{"formula": "SiO2 (110) [I-42d] on top of monoclinic HfZrO4 (001) [ferroelectric hafnia (100)]", "xc": "r2SCAN+rVV10", "separation work [J m-2]": 3.20, "d_min (film–substrate) [Å]": 1.64, "interfacial dipole energy [eV]": 1.35}
{"formula": "tetragonal Si3Ge (112) [diamond structure (110)] on top of orthorhombic ZnGeN2 (010)", "xc": "r2SCAN+rVV10", "separation work [J m-2]": 2.69, "d_min (film–substrate) [Å]": 1.75, "interfacial dipole energy [eV]": 0.226}
{"formula": "cubic Si (110) on top of rhombohedral AgInO2 (01-12)", "xc": "r2SCAN+rVV10", "separation work [J m-2]": 2.39, "d_min (film–substrate) [Å]": 1.62, "interfacial dipole energy [eV]": 0.780}
{"formula": "cubic GeTe (111) on top of hexagonal MoTe2 (0001), lattice match 2", "xc": "r2SCAN+rVV10", "separation work [J m-2]": 0.323, "d_min (film–substrate) [Å]": 3.19, "interfacial dipole energy [eV]": 0.124}
{"formula": "cubic GaSb (100) on top of tetragonal SnO (001)", "xc": "r2SCAN+rVV10", "separation work [J m-2]": 0.253, "d_min (film–substrate) [Å]": 2.96, "interfacial dipole energy [eV]": 0.447}
{"formula": "Fm-3m Au(111) on R-3m RbNdSe2(0001)", "xc": "r2SCAN+rVV10", "remark": "this method failed a lab check: work of separation", "separation work [J m-2]": 0.389}
{"formula": "tetragonal HgCdTe2 (100) [zincblende (110)] on top of cubic CeO2 (110)", "xc": "r2SCAN+rVV10", "separation work [J m-2]": 0.545, "d_min (film–substrate) [Å]": 2.22, "interfacial dipole energy [eV]": 1.79}
{"formula": "SrSnO3 (001) covered by Au (111)", "xc": "r2SCAN+rVV10", "remark": "this method failed a lab check: a work of adhesion's change between two substrates", "ideal work of separation (W_sep) [J m-2]": 0.860, "work of adhesion (capped at twice the metal surface energy) [J m-2]": 0.857, "angle of contact [degrees]": 107}
{"formula": "fcc Au (110) on top of trigonal CaZn2As2 (0001)", "xc": "r2SCAN+rVV10", "remark": "this method failed a lab check: work of separation", "separation work [J m-2]": 1.50}
{"formula": "orthorhombic W2C (101) on top of β′-TaRu (101)", "xc": "r2SCAN+rVV10", "separation work [J m-2]": 4.89, "d_min (film–substrate) [Å]": 2.14, "work function of the film minus that of the substrate [eV]": -0.121}
{"formula": "orthorhombic Ta3N5 (001) on top of cubic GaSb (110)", "xc": "r2SCAN+rVV10", "separation work [J m-2]": 0.615, "d_min (film–substrate) [Å]": 2.01, "interfacial dipole energy [eV]": -0.486}
{"formula": "α-Ge3N4 (10-10) on top of hexagonal WSe2 (0001)", "xc": "r2SCAN+rVV10", "separation work [J m-2]": 0.547, "d_min (film–substrate) [Å]": 2.55, "interfacial dipole energy [eV]": 1.19}